Hf1 S6 Se2 Sn3 (space group R-3m)
functional: DFT (r2SCAN)
remark: doubtful: two programs disagree under PBEsol
lattice thermal conductivity across the c axis at 300 K: 2.966 W/(m K)

ordered Si0.875Ge0.125 (space group I-42m)
functional: DFT (PBEsol)
volume: 20 Å³ per atom